Crystal	Space group	System	Theory	Calculated band gap [eV]
NbWS4	P-6m2, no. 187	on the lattice of NbWSe4	optB88-vdW	0.00
ordered Sn0.5Si0.5Se2	C2, no. 5	-3% biaxial strain in the (010) plane	HSE06@PBE	1.67
Hf3Zr4Ge	Pmm2	-	DFT (LDA)	0.00
HfTiN	Cmmm	-2% biaxial strain in the (010) plane	DFT-PBE	0.00